Task: estimate the DFT (PBEsol) result for Bi24Nb2O41 in P222, #16.
Answer: largest squared coupling factor of the thickness-shear mode 2.3 %, largest thin-film transverse piezoelectric coefficient e31,f 0.70 C m⁻² and (e31,f²/ε)_max 1.4 GPa

Q: What does r2SCAN meta-GGA give for Ca3CdTe4 in P-43m, #215?
A: The largest squared coupling factor of the thickness-shear mode is 6.8 %, the largest thin-film transverse piezoelectric coefficient e31,f is 0.24 C m⁻² and the (e31,f²/ε)_max is 0.9 GPa.